With DFT (r2SCAN), we obtain for rock-salt HfN [Fm-3m] (-0.8% uniaxial strain along [111]) a bulk resistivity at room temperature of 15 μΩ-cm. Experimentally, unstrained HfN (fcc, Fm-3m) has a resistivity of 33 μΩ cm.

With DFT (PBEsol), we obtain for Ti6RhTe2 [No. 189] a bulk resistivity at room temperature of 80 μΩ-cm.

With DFT (r2SCAN), we obtain for NiAl5 [No. 140] a bulk resistivity at room temperature of 14 μΩ-cm.

With DFT (PBEsol), we obtain for Sc2C [No. 227] (remark: doubtful) a bulk resistivity at room temperature of 62 μΩ-cm.

With DFT (PBEsol), we obtain for SrSi2 [P63mc] (on the lattice of BaSi2) (remark: doubtful) a bulk resistivity at room temperature of 37 μΩ-cm.

Calculations on SrMg2CuGa [No. 107] (on the lattice of SrMg2AuGa) with DFT (PBEsol) yield a bulk resistivity at room temperature of 16 μΩ-cm.

Calculations on Sr2YS3 [P-3m1] with DFT (PBEsol) yield a bulk resistivity at room temperature of 34 μΩ-cm.

With DFT (PBEsol), we obtain for CaZrIr2 [No. 123] a bulk resistivity at room temperature of 5 μΩ-cm.

Calculations on W2IrRu [No. 65] with DFT (r2SCAN) yield a bulk resistivity at room temperature of 12 μΩ-cm.

With DFT (PBEsol), we obtain for LaPd2Al [Pmmn] (on the lattice of SrPd2Al) a bulk resistivity at room temperature of 35 μΩ-cm.

With DFT (r2SCAN), we obtain for Ta2ZrMoP4 [No. 25] (on the lattice of Ta2NbMoP4) (remark: doubtful) a bulk resistivity at room temperature of 40 μΩ-cm.

Calculations on MgCdCu2 [No. 225] with DFT (PBEsol) yield a bulk resistivity at room temperature of 5 μΩ-cm.

With DFT (r2SCAN), we obtain for LaIr2Al3 [No. 191] a bulk resistivity at room temperature of 20 μΩ-cm.

Calculations on Cu2SnGeP4 [No. 82] with DFT (PBEsol) yield a bulk resistivity at room temperature of 30 μΩ-cm.

Calculations on LaTi2Si4 [No. 139] (on the lattice of LaTi2Ga4) with DFT (PBEsol) yield a bulk resistivity at room temperature of 65 μΩ-cm.

Calculations on CaLaAg2As2 [No. 164] with DFT (PBEsol) yield a bulk resistivity at room temperature of 56 μΩ-cm.

Calculations on La2RuRhGe2 [No. 115] with DFT (PBEsol) yield a bulk resistivity at room temperature of 57 μΩ-cm.

Calculations on orthorhombic NiSi [No. 62] with DFT (r2SCAN) yield a bulk resistivity at room temperature of 9 μΩ-cm. Experimentally, NiSi (Pnma) has a resistivity of 10.5 μΩ cm (298 K).

With DFT (PBEsol), we obtain for Mg3GaC [Pm-3m] a bulk resistivity at room temperature of 12 μΩ-cm.

With DFT (PBEsol), we obtain for YTa2Ga4 [I4/mmm] a bulk resistivity at room temperature of 30 μΩ-cm.

Calculations on HfTiMoNi [P4mm] (on the lattice of HfTiMoPd) with DFT (r2SCAN) yield a bulk resistivity at room temperature of 30 μΩ-cm.

With DFT (r2SCAN), we obtain for Sc3GaAl3Ge2 [No. 189] a bulk resistivity at room temperature of 49 μΩ-cm.

With DFT (r2SCAN), we obtain for Hf2CSb [No. 194] a bulk resistivity at room temperature of 23 μΩ-cm.

With DFT (PBEsol), we obtain for YCo2BSi [No. 107] (on the lattice of ScCo2BSi) a bulk resistivity at room temperature of 8 μΩ-cm.

With DFT (r2SCAN), we obtain for BaMg2AgGe [I4mm] a bulk resistivity at room temperature of 23 μΩ-cm.

Calculations on Ti3LiAl2 [Cmmm] with DFT (PBEsol) yield a bulk resistivity at room temperature of 31 μΩ-cm.

With DFT (r2SCAN), we obtain for YZr3N4 [Cmmm] a bulk resistivity at room temperature of 18 μΩ-cm.

With DFT (PBEsol), we obtain for ε-Fe2N-type W2C a bulk resistivity at room temperature of 39 μΩ-cm. As measured, W2C (phase not stated) has a resistivity of 80 μΩ cm (approximate).

Calculations on Zr6CB5 [P4/mmm] (on the lattice of Zr6CN5) with DFT (r2SCAN) yield a bulk resistivity at room temperature of 8 μΩ-cm.

With DFT (PBEsol), we obtain for TaNi6In [P4/mmm] a bulk resistivity at room temperature of 13 μΩ-cm.

Calculations on MgLaNi2Si2 [No. 164] with DFT (r2SCAN) (remark: doubtful) yield a bulk resistivity at room temperature of 40 μΩ-cm.

Calculations on LaZnAl [No. 74] with DFT (PBEsol) yield a bulk resistivity at room temperature of 32 μΩ-cm.